{"compound": "α-cristobalite SiO₂(101) slab with 4.9 single Si–OH groups per square nanometer of surface", "system": "reaction O-SiH2(NHtBu)* + HCOOH → O-SiH2(O2CH)* + tBuNH2 (co-reactant's ligand exchange; following O-H* + SiH2(NHtBu)2 → O-SiH2(NHtBu)* + tBuNH2; the grafted Si is bonded to one O of the surface), slab area 1.63 nm² per cell", "method": "rev-vdW-DF2//r2SCAN+rVV10", "remark": "r2SCAN+rVV10 missed its lab check on barriers; a barrierless path may exist; a higher saddle may lie on the way; a lower path may exist; the by-product is still bonded; the saddle covers only a later part of the step; the saddle covers only part of the step", "activation barrier for the reverse reaction, starting from the adsorbed products [eV]": 0.01}